Compound & Symmetry & System & Method & Remark & Result \\
\hline
gas-phase reaction PtH(CH$_{3}$)(COD) + SiH$_{4}$ → PtH$_{2}$(COD) + SiH$_{3}$CH$_{3}$ & - & cod: 1,5-cyclooctadiene & transition-state theory with Eckart tunneling on PBE0-D3(BJ)//ωB97X-D3(BJ) & not checked against measurements & log10 of the rate constant in cm³ molecule⁻¹ s⁻¹ (100 °C, high-pressure limit) -25.2; log10 of the rate constant in cm³ molecule⁻¹ s⁻¹ (200 °C, high-pressure limit) -22.9; log10 of the rate constant in cm³ molecule⁻¹ s⁻¹ (300 °C, high-pressure limit) -21.4; log10 of the rate constant in cm³ molecule⁻¹ s⁻¹ (400 °C, high-pressure limit) -20.3 \\
Ta/Co(0001) (single adatom, B step, triangular microfacet) & - & - & transition-state theory on r2SCAN+rVV10 with RPBE's prefactor & this method missed its lab check on barriers & rate per path of hopping on the terrace (25 °C) 2.1e+08 s⁻¹; rate per path of hopping on the terrace (100 °C) 1.3e+09 s⁻¹; rate per path of hopping on the terrace (250 °C) 1.1e+10 s⁻¹; rate per path of hopping on the terrace (400 °C) 3.4e+10 s⁻¹ \\
monoclinic ZrO2 & P21/c & Mg on Zr's site next to Ta on Zr's site, in its lowest form at each charge & DD-r2SCAN & the supercell may bias an open shell's anisotropy; not checked against measurements & lowest principal value of the elastic dipole (positive if it expands the crystal) (charge -2, Fermi level at the valence band top) -8.0 eV; middle principal value of the elastic dipole (positive if it expands the crystal) (charge -2, Fermi level at the valence band top) -3.3 eV; highest principal value of the elastic dipole (positive if it expands the crystal) (charge -2, Fermi level at the valence band top) 4.1 eV \\
Si2N2O & Cmc21 & Co on Si's site, net spin 5 μB at charge 0 and 4 μB at charge -1 & HSE06 & such energies were too low in their lab check & vertical emission energy if radiative (electron capture at charge 0) 4.61 eV; vertical photoionization energy (electron release from charge -1) 5.98 eV; vertical emission energy if radiative (hole capture at charge -1) 0.62 eV; vertical photoionization energy (hole release from charge 0) 1.99 eV \\
amorphous In-Ga-Zn oxide (In:Ga:Zn = 1:1:2) & - & Ga atom (with a share of the trapped electrons; neighbours O at 1.87, 1.93 and 2.00 Å; nearest metal In at 2.74 Å; 2.22 Å from the defect) at an O vacancy holding one H (charge -1; as H on metal; the missing O was bonded to 1 In, 1 Ga and 2 Zn; nearest metals In at 2.0 Å, Zn at 2.0 Å, Zn at 2.1 Å, Ga at 2.2 Å and Zn at 3.4 Å) & HSE06 ΔSCF on r2SCAN geometries & not checked against measurements; a learned potential made the glass; metals trap two of the electrons, and in HSE06 such forms are almost never as stable as charge +1; without the cell's charged background, about 0.2 eV higher per unit of positive charge & core-level Ga 2p binding-energy shift (relative to its element's mean in the defect-free film) -0.16 eV \\
a-InGaZnO (In:Ga:Zn = 2:1:3) & - & Ga atom (bonded to 4 O; 2.30 Å from the defect) at interstitial H (charge -1; as a hydroxyl; nearest metals Ga at 2.3 Å, Zn at 2.6 Å, Ga at 2.6 Å, In at 2.8 Å and In at 2.8 Å) & r²SCAN & such values missed their lab check; a learned potential made the glass; metals trap two of the electrons, and in HSE06 such forms are almost never as stable as charge +1; includes a lasting rearrangement of the glass & quadrupole coupling C_Q of ⁷¹Ga -6.6 MHz; field-gradient asymmetry η 0.54 \\
Pd$_{2}$Si & #189 & substitutional hafnium on the silicon site (HfSi), the lowest of the inequivalent sites & r²SCAN & not checked against measurements & solution energy (against bulk Hf and bulk Si) 0.28 eV \\
BN & #216 & substitutional chlorine on the nitrogen site (ClN), neutral, 1e20 defects/cm³ & r2SCAN + T-matrix and Boltzmann transport & this method missed its lab check & mean phonon-defect scattering rate from the force-constant change alone (3 THz) 0.18 ns⁻¹; mean phonon-defect scattering rate from the force-constant change alone (4 THz) 0.59 ns⁻¹; mean phonon-defect scattering rate from the force-constant change alone (6 THz) 3.3 ns⁻¹; mean phonon-defect scattering rate from the force-constant change alone (8 THz) 13 ns⁻¹; mean phonon-defect scattering rate from the force-constant change alone (12 THz) 130 ns⁻¹; mean phonon-defect scattering rate from the force-constant change alone (16 THz) 170 ns⁻¹ \\
TaP & #109 & freestanding (001) thin film (t = 0.57 nm), 4 atomic layers, unlike faces with the top one Ta-terminated, with 9 F atoms/nm² adsorbed in an ordered layer on the top face, 300 K, current along the less conductive in-plane <100> axis & r²SCAN & not checked against measurements & ballistic conductance per width (Fermi level shifted by -0.2 eV) 3.02 G₀/nm; ballistic conductance per width (Fermi level shifted by -0.1 eV) 2.55 G₀/nm; ballistic conductance per width (Fermi level shifted by +0.1 eV) 2.42 G₀/nm; ballistic conductance per width (Fermi level shifted by +0.2 eV) 2.51 G₀/nm \\
reaction of adsorbed cyclo[C(CH$_{3}$)(O)CHCCHCH] with adsorbed O to adsorbed cyclo[C(CH$_{3}$)(O)CHCCCH] and OH on Rh(100) & - & - & rev-vdW-DF2 & this method missed its lab check & activation barrier from the separately adsorbed reactants 1.16 eV \\
Aurivillius-phase SrBi2Ta2O9 & Cmc21 & Ga on Ta's site & r²SCAN & - & distance from the Ga atom to its nearest neighbour, O (charge -2) 1.93 Å; displacement of the Ga atom from the lattice site (charge -2) 0.03 Å \\
monoclinic Ga$_{2}$O$_{3}$ & - & pair made of substitutional magnesium on the gallium site and the gallium self-interstitial ($\mathrm{Mg_{Ga}}$–$\mathrm{Ga_{i}}$), charge +1, spin 1/2, on the Ga site with 6 O at a mean 2.00 Å, about C1 symmetry, nucleus: Mg with 6 O at 2.01 to 2.17 Å, part of the defect, 3.22 Å from the atom with the most spin & HSE06 & this charge is never the stable one; the isotropic part lacks core polarization & principal ²⁵Mg hyperfine value (smallest in size) 0.12 MHz; principal ²⁵Mg hyperfine value (middle in size) -0.12 MHz; principal ²⁵Mg hyperfine value (largest in size) 0.20 MHz \\
silicon (100) surface (2×1) whose dimers each carry one hydrogen atom and one NH$_{2}$ group, with all the groups on the same side of the row & - & N atom (in N2, which has no bond to the surface; bonded to N; one of 2 alike) of reacted N2O (split into N2 (with no bond to the surface) and O (on Si)), coverage 0.85 per nm² & HSE06 ΔSCF on r2SCAN+rVV10 geometries & other products may be lower; less sure, as electrons probably drifted into a level that the hole pulls down; a charge-transfer final state, so the main line may lie higher & core-level N 1s binding energy (from the vacuum level of the adsorbate-free surface, calibrated to one measured line) 406.05 eV \\
gas-phase dissociative ionization e⁻ + SeMe(NEt2) → SeMe⁺ + NEt2 + 2 e⁻ & - & - & ωB97M-V//ωB97X-D3(BJ) & not checked against measurements & thermochemical threshold energy at 0 K 10.80 eV \\
the reaction CH2NH* → CH2* + NH* on Co/Si-terminated CoSi2(110) & - & - & harmonic transition-state theory on RPBE//rev-vdW-DF2 & - & log10 of the forward rate constant in s⁻¹ (200 °C) 2.2; log10 of the forward rate constant in s⁻¹ (300 °C) 4.1; log10 of the forward rate constant in s⁻¹ (400 °C) 5.4; log10 of the backward rate constant in s⁻¹ (300 °C, per site at unit coverages) -1.8; log10 of the reaction probability per collision from the gas (300 °C) -2.2 \\
O vacancy near the interface of monoclinic ZrO$_{2}$(001) on amorphous SiO$_{2}$ & - & 1.9 Å into the amorphous SiO2 from interface 2, at a site bonded to 2 Si & r²SCAN & one site in one model; a metastable level in HSE06; not converged with the cell's size; the same calculation in HSE06 missed its lab check & transition level above valence band of monoclinic ZrO2 (+2/+1) 3.47 eV \\
amorphous Ga-Zn-O with Ga:Zn = 1:2 & - & Ga atom (bonded to 5 O; 3.61 Å from the defect) at an O vacancy (charge +2; the missing O was bonded to 1 Ga and 2 Zn; nearest metals Zn at 2.3 Å, Zn at 2.6 Å, Ga at 2.9 Å, Zn at 3.1 Å and Zn at 3.1 Å) & r²SCAN & not checked against measurements; a learned potential made the glass; without the cell's charged background, about 0.2 eV higher per unit of positive charge; with the core hole its sign may differ & initial-state Ga 1s binding-energy shift (relative to its element's mean in the defect-free film) 0.40 eV; initial-state Ga 1s binding-energy shift (relative to the same atom without the defect) -0.04 eV \\
splitting of adsorbed SiBr$_{2}$CH$_{3}$ into adsorbed SiBrCH$_{3}$ and one bromine adatom on the silicon-terminated (10$\bar{1}$1) plane of hexagonal MoSi$_{2}$ & - & - & harmonic transition-state theory on r2SCAN+rVV10//rev-vdW-DF2 & the same calculation in rev-vdW-DF2 missed its lab check on barriers; no saddle, as the path falls straight to the products & log10 of the forward rate constant in s⁻¹ (200 °C) 11.1; log10 of the forward rate constant in s⁻¹ (300 °C) 11.3; log10 of the forward rate constant in s⁻¹ (400 °C) 11.4 \\
the reaction MoO2(acac)2* → MoO2(CH3C(O)CHC(CH2)O)(acac)* + H* on Mo(321) precovered with 7.8 O per nm² & - & 1.67 nm² cell, acac: acetylacetonate & optB88-vdW//rev-vdW-DF2 & the same calculation in rev-vdW-DF2 missed its lab check on clean surfaces' barriers & activation barrier from the adsorbed reactant 0.72 eV; energy of the transition state relative to the gas-phase reactant -3.13 eV \\
PtSSe (Se/Pt/S, bottom to top) atop monolayer PtS$_{2}$, AbC BaC stacking & - & sites lettered from the bottom, anions in capitals, strained to a common lattice & LDA & not checked against measurements & computed band gap 0.8 eV \\
hydroxylated bixbyite In$_{2}$O$_{3}$(111) surface with a bridging OH density of 3.4 nm⁻² & - & reaction O-H* + InMe2(OiPr) → O-InMe(OiPr)* + CH4 (first ligand exchange), 1.78 nm² cell & rev-vdW-DF2//r2SCAN+rVV10 & r2SCAN+rVV10 missed its lab check on barriers & activation barrier (from the adsorbed state) 1.41 eV; transition-state energy (relative to the separated reactants) -0.83 eV; reverse barrier (from the adsorbed products) 1.33 eV \\
Ge(100)-(2×1), with one H on each dimer atom & - & etch step (*Ge)2(*GeH)GeH + Br(g) → (*Ge)2(*GeH)Ge• + HBr(g) (Br• taking H), 1.28 nm² cell & r2SCAN+rVV10 & its k-points omit Γ, so the gap may be too wide; the path is probably at a poor site & computed gap of the thin slab with its surface states (after the step, with any gaseous product gone) 0.75 eV \\
amorphous Ga-Zn-O with Ga:Zn = 2:1 & - & O atom (bonded to 3 Ga and 1 Zn at 1.90 to 2.05 Å), defect-free, quenched sample 4 & LAK on r2SCAN geometries & such values missed their lab check; a learned potential made the glass & quadrupole coupling C_Q of ¹⁷O 1.95 MHz \\
slab model of the monoclinic Hf$_{0.5}$Zr$_{0.5}$O$_{2}$ (001) surface (P21/c, free-standing, 6 cation layers) & - & Hf and Zr in alternate planes, 2×1 cell, bare, doped with 1 Mg for Hf and 1 O vacancy per 53 Å² cell, dopants in the middle layers & one-shot HSE06 on r2SCAN+rVV10 orbitals and geometries & not checked against measurements & solution energy (taking up rock-salt MgO and giving off monoclinic HfO2) 1.402 eV per Mg \\
hydroxylated anatase TiO2(001), with 4.7 terminal OH per nm² & - & F atom (bonded to Ti of the surface; one of 2 alike) of reacted NF3 (split into NO (with O from the slab, with no bond to the surface) and 3 × F (on Ti)), coverage 0.78 per nm² & r2SCAN ΔSCF on r2SCAN+rVV10 geometries & its lab check passed, but had no case like this; the real surface's full reconstruction is left out; other products may be lower & core-level F 1s binding energy (from the vacuum level of the adsorbate-free surface, calibrated to one measured line) 689.95 eV \\
CsCl-type RuAl, Σ3 (111)[1$\bar{1}$0] symmetric tilt GB & - & pulled along its normal at 0 K with the lateral lattice held, 28-site bicrystal 4.2 Å across at its narrowest with boundaries 12 Å apart, 450 eV cutoff, strain counted from the clean bicrystal's length & r²SCAN & not fully relaxed & radius of the largest void, to the nearest nucleus (at 18% strain) 3.0 Å; largest lateral slip between neighbouring atoms (at 18% strain) 0.2 Å \\
AlHI$_{2}$* → AlI$_{2}$* + H* on Al/Cu-terminated η2-CuAl(001) (axes b < c < a) & - & - & r2SCAN+rVV10//rev-vdW-DF2 & this method puts whole depositions too far uphill & reaction energy (each species adsorbed separately) 0.21 eV \\
amorphous SiBCN containing 8 atomic percent hydrogen (modeled as Si$_{28}$B$_{24}$N$_{54}$C$_{8}$H$_{10}$) & - & reaction B-N + HBr → B-Br + H-N of one molecule with one B-N bond, at one 1.44 Å bond picked as typical, with the attacked B bonded to 2 N and 1 C, and the leaving N to 2 B and 1 Si at angles of 98° and 129° to the bond & r2SCAN+rVV10 & the glass is a bond-switching model; this glass's gap and easiest reactions may be those of defects; the attacked bond doesn't fully break & zero-point correction to the transition-state energy (relative to the free gas and the empty glass) 0.01 eV; zero-point correction to the reaction energy (from the free gas and the empty glass) 0.20 eV \\
amorphous InGaZnO$_{4}$ with 6.9 OH groups/nm² & - & O atom (in C2H7O3Sn; bonded to H and Sn) of the adsorbed product of the step O-Sn(OMe)3* + H2O → O-Sn(OH)(OMe)2* + MeOH (earlier: Sn(OMe)4 monomer binds at O-H and loses OMe as MeOH), coverage 0.86 per nm² & HSE06 ΔSCF on r2SCAN+rVV10 geometries & its lab check passed, but had no case like this; one small patch, and a learned potential made the glass; the surface is metastable, as it has a lower form; the product may have lower forms & core-level O 1s binding energy (from the vacuum level of the adsorbate-free surface, calibrated to one measured line) 536.84 eV; core-level O 1s binding-energy shift (relative to the substrate's own line) 2.30 eV \\
As vacancy near the HfO$_{2}$/Ga-terminated GaAs(001) interface & - & 7.6 Å into the GaAs from interface 1, the upper cation-terminated (001) face of GaAs against HfO2, at a site bonded to 4 Ga & HSE06 & one site in one model & net spin moment (charge state -1) 0.00 μB; shortest distance across the vacancy, Ga-Ga (charge state -1) 2.74 Å \\
clean NiAl(110) & - & ordered monolayer of the phosphonic acid C12H27O3P (R-PO(OH)2 → RPO3* + H2, R = dodecyl), 4.33 molecules per nm², 1 per cell & optB88-vdW on rev-vdW-DF2 geometries & this kind of calculation missed its lab check; such changes were mostly too negative; noisy by about 0.05 eV & change in work function on coating -2.03 eV \\
amorphous In-Ga-O with In:Ga = 2:1 & - & O atom (bonded to 2 In and 1 Ga; 3.36 Å from the defect) at an O vacancy (charge +2; the missing O was bonded to 3 In; nearest metals In at 2.3 Å, In at 2.6 Å, Ga at 2.9 Å, In at 3.3 Å and Ga at 3.4 Å) & r²SCAN & such values missed their lab check; a learned potential made the glass & quadrupole coupling C_Q of ¹⁷O 5.95 MHz; field-gradient asymmetry η 0.77 \\